W3MoS3Te5 [#1], neutral sulfur vacancy (V_S) (site 3 of 3), 24-site supercell, all Δμ = 0 relative to the elemental phases
functional: HSE06
remark: doubtful: it includes the strain energy of another functional's geometry
formation energy: 3.81 eV

Cs2CaMnF6 [#225], neutral fluorine vacancy (V_F), 30-site supercell, all Δμ = 0 relative to the elemental phases
functional: HSE06
remark: doubtful: the run may have ended in a false, metastable or unconverged electronic or spin state
formation energy: 6.40 eV

ordered Ga0.5Al0.5N [#129], neutral hydrogen in an interstitial position (H_i), 32-site supercell, all Δμ = 0 relative to the elemental phases
functional: LDA
remark: doubtful: it includes the strain energy of another functional's geometry
formation energy: 2.33 eV

Ta2CoAl3 [#166], neutral cobalt vacancy (V_Co), 24-site supercell, all Δμ = 0 relative to the elemental phases
functional: r2SCAN
formation energy: 2.01 eV

ordered Sn0.25Ge0.75O2 [#12], neutral oxygen vacancy (V_O) (site 2 of 3), 36-site supercell, all Δμ = 0 relative to the elemental phases
functional: r2SCAN+D3(BJ)-ATM
formation energy: 4.34 eV

IrIn5 [#51], neutral indium vacancy (V_In) (site 1 of 4), 24-atom simulation cell, In-rich chemical potentials
functional: r2SCAN+SOC
remark: doubtful: it includes the strain energy of another functional's geometry
formation energy: 1.24 eV

Mg3Ni2In2 [#166], neutral nickel-on-magnesium antisite defect (Ni_Mg) (14-fold site), 28-site supercell, all Δμ = 0 relative to the elemental phases
functional: AM05
remark: doubtful: it includes the strain energy of another functional's geometry
formation energy: 0.30 eV

ZrW2MoS8 [Cm], neutral S vacancy (site 4 of 4), 24-atom cell, from the pure elements
functional: r2SCAN+D3(BJ)
formation energy: 2.46 eV

VMnIr2 [#123], neutral manganese vacancy (Vac_Mn), 32-site supercell, all Δμ = 0 relative to the elemental phases
functional: SevenNet-l3i5 (machine-learned potential)
formation energy: 1.78 eV

ordered Sn0.0625Ge0.6875Si0.25 [#1], neutral germanium vacancy (V_Ge) (site 7 of 11), 32-site supercell, all Δμ = 0 relative to the elemental phases
functional: MACE-MPA-0 (machine-learned potential)
formation energy: 2.23 eV

Pd9AuSn2 [#123], neutral palladium vacancy (V_Pd) (site 4 of 4), 24-site supercell, all Δμ = 0 relative to the elemental phases
functional: SevenNet-l3i5 (machine-learned potential)
formation energy: 0.95 eV

CdHg3ZnSe5 [#44], neutral mercury vacancy (V_Hg) (site 1 of 3), 30-site supercell, all Δμ = 0 relative to the elemental phases
functional: LDA
remark: doubtful: it includes the strain energy of another functional's geometry
formation energy: 2.61 eV

NbVW2 [#216], neutral niobium-on-tungsten antisite defect (Nb_W) (next to 4 V and 4 W), 32-site supercell, all Δμ = 0 relative to the elemental phases
functional: TM
remark: doubtful: it includes the strain energy of another functional's geometry
formation energy: 0.30 eV

La3InO3 [#12], neutral lanthanum vacancy (V_La) (site 1 of 3), 28-site supercell, all Δμ = 0 relative to the elemental phases
functional: SevenNet-0 (machine-learned potential)
formation energy: 2.53 eV

Si4C3Ge [#31], neutral germanium vacancy (V_Ge), 32-site supercell, all Δμ = 0 relative to the elemental phases
functional: HSE06
remark: doubtful: it includes the strain energy of another functional's geometry
formation energy: 0.47 eV

TaMoS4 [#1], neutral sulfur vacancy (V_S) (site 4 of 4), 36-site supercell, all Δμ = 0 relative to the elemental phases
functional: r2SCAN+D3(BJ)
formation energy: 3.08 eV

In4GaAs3Sb2 [Cm], neutral In vacancy (site 2 of 4), 30-atom cell, from the pure elements
functional: r2SCAN+D4+SOC
remark: doubtful: it includes the strain energy of another functional's geometry
formation energy: 3.22 eV

Ga3Al3P4Sb2 [#8], neutral gallium interstitial (Ga_i), 36-site supercell, all Δμ = 0 relative to the elemental phases
functional: PBEsol
formation energy: 2.41 eV

Sc3RhGa2 [#123], neutral scandium-on-gallium antisite defect (Sc_Ga), 24-site supercell, all Δμ = 0 relative to the elemental phases
functional: r2SCAN
formation energy: 1.95 eV

RbIn4 [#139], neutral indium vacancy (V_In) (5-fold site), 25-atom simulation cell, In-rich chemical potentials
functional: PET-MAD-S 1.6 (machine-learned potential)
formation energy: 1.11 eV

Pt9Cu3B5 [#189], neutral boron-on-platinum antisite defect (B_Pt) (3-fold site), 34-site supercell, all Δμ = 0 relative to the elemental phases
functional: r2SCAN
formation energy: 2.75 eV

Sc4AgZnGa2 [#166], neutral scandium-on-gallium antisite defect (Sc_Ga), 32-site supercell, all Δμ = 0 relative to the elemental phases
functional: r2SCAN
formation energy: 2.49 eV

Y3PtPd2Sn3 [P31m], neutral Pd-on-Y antisite, 27-atom cell, from the pure elements
functional: vdW-DF2
remark: doubtful: it includes the strain energy of another functional's geometry
formation energy: 1.66 eV

Nb2Fe [#139], neutral niobium vacancy (V_Nb), 27-atom simulation cell, Nb-rich chemical potentials
functional: r2SCAN
remark: doubtful
formation energy: 3.46 eV

ordered Sr0.75Ca0.25O [#221], neutral oxygen vacancy (V_O) (next to 2 Ca and 4 Sr), 32-site supercell, all Δμ = 0 relative to the elemental phases
functional: r2SCAN+rVV10
formation energy: 6.98 eV

ordered WSe1.5Te0.5 [#187], neutral tellurium-on-selenium antisite defect (Te_Se) (site 1 of 3), 36-site supercell, all Δμ = 0 relative to the elemental phases
functional: SevenNet-0 (machine-learned potential)
remark: doubtful: it includes the strain energy of another functional's geometry
formation energy: 0.79 eV

Y2Ir4GeSi3 [#115], neutral silicon interstitial (Si_i), 30-site supercell, all Δμ = 0 relative to the elemental phases
functional: r2SCAN+SOC
formation energy: 2.30 eV

Sn3Ge7Si2 [C2], neutral Ge vacancy (site 4 of 6), 36-atom cell, from the pure elements
functional: r2SCAN
formation energy: 1.16 eV

Sr3RhIn3Sn2 [#157], neutral tin vacancy (V_Sn), 27-site supercell, all Δμ = 0 relative to the elemental phases
functional: r2SCAN+SOC
remark: doubtful: it includes the strain energy of another functional's geometry
formation energy: 0.98 eV

Ru2CoCu2Al5 [#99], neutral aluminum-on-ruthenium antisite defect (Al_Ru) (next to 8 Al, 1 Co and 5 Ru), 40-site supercell, all Δμ = 0 relative to the elemental phases
functional: PET-OMat-S (machine-learned potential)
formation energy: 0.52 eV

HfZr3S6Se2 [#1], neutral lithium in an interstitial position (Li_i), 24-site supercell, all Δμ = 0 relative to the elemental phases
functional: vdW-DF-C09
remark: doubtful: it includes the strain energy of another functional's geometry
formation energy: -1.94 eV

Ti2TaFe [#123], neutral tantalum-on-iron antisite defect (Ta_Fe), 32-site supercell, all Δμ = 0 relative to the elemental phases
functional: r2SCAN+rVV10
formation energy: 1.79 eV